Calculated properties

Within PBEsol, Al on the Pb site (site 1 of 3) in SrPb3Ti4O12 (Amm2) (1 in 6) (remark: doubtful: the moment doesn't fit the electron count, so bands are partly filled on this k-mesh) is found to have a total spin moment per cell of 0.778 μB and a max. atomic spin moment ms of 0.138 μB.
Pb on the Ga site (site 2 of 2) in GaAlB2N4 (P3m1) (25% Pb) was studied in PBEsol+SOC (remark: doubtful), where its total spin moment per cell equals 0.419 μB, its max. atomic spin moment ms equals 0.103 μB and its largest magnitude of the atomic orbital moment μL equals 0.000 μB.
Within r2SCAN+D3(BJ), Y on the Ag site in chalcopyrite silver gallium disulfide (1 in 16) (remark: doubtful: the moment doesn't fit the electron count, so bands are partly filled on this k-mesh) is found to have a total spin moment per cell of 1.75 μB and a max. atomic spin moment ms of 0.346 μB.
Cu on the Zn site (site 3 of 4) in MgZn2O3 (Amm2) (1 in 8) was studied in LDA, where its total spin moment per cell equals 0.998 μB and its max. atomic spin moment ms equals 0.542 μB.
Within r2SCAN+D3(BJ)-ATM, neutral H in an interstitial position in Sr2SnS3Se (Ama2) (28-atom cell) is found to have a total spin moment per cell of 1 μB and a max. atomic spin moment ms of 0.187 μB.
A neutral P-site vacancy (site 3 of 4) in InAl2P3 (R3) (48-atom cell) was studied in PBEsol, where its total spin moment per cell equals 1 μB and its max. atomic spin moment ms equals 0.065 μB.
Within r²SCAN, Cl on the O site in K3WO3F3 (R3) (1 in 9) is found to have a total spin moment per cell of 1 μB.
As on the O site in B8 baria (1 in 24) was studied in PBEsol, where its total spin moment per cell equals 1 μB.
Within PBEsol+SOC, Fe on the Ta site (site 2 of 2) in SrTa4O11 (P6_322) (1 in 8) is found to have a total spin moment per cell of 3.004 μB, a max. atomic spin moment ms of 2.255 μB and a largest magnitude of the atomic orbital moment μL of 0.012 μB.
Within PBEsol, B substituting for Zn in zinc-blende ZnS (F-43m) (1 in 27) (remark: doubtful) is found to have a total spin moment per cell of 0.247 μB and a max. atomic spin moment ms of 0.029 μB.
F on the O site in CaLa2O4 (Fd-3m) (1 in 16) was studied in PBEsol, where its total spin moment per cell equals 1 μB and its max. atomic spin moment ms equals 0.089 μB.
Sb on the Te site (site 4 of 4) in TaV3Te8 (P-6m2) (1 in 24) was studied in HISS (remark: doubtful: the cells may be in different spin or electronic states, so their differences needn't come from the stated change), where its total spin moment per cell equals 12.07 μB and its max. atomic spin moment ms equals 2.389 μB.
Si on the As site in Ga7AlP6As2 (Cmm2) (1 in 4) was studied in r2SCAN+rVV10 (remark: doubtful), where its total spin moment per cell equals 0.332 μB and its max. atomic spin moment ms equals 0.076 μB.
Within LDA, a neutral P-site vacancy (site 7 of 7) in In3GaAl3P7 (Cm) (42-atom cell) (remark: doubtful) is found to have a total spin moment per cell of 0.449 μB and a max. atomic spin moment ms of 0.073 μB.
Within BEEF-vdW, Te substituting for In (site 1 of 2) in monoclinic InVO4 (C2/m) (12.5% Te) is found to have a total spin moment per cell of 1.002 μB and a max. atomic spin moment ms of 0.312 μB.
Vanadium on the Ca site in K2NiF4-type calcium orthosilicate (1 in 10) was studied in optPBE-vdW, where its total spin moment per cell equals 3 μB and its max. atomic spin moment ms equals 2.620 μB.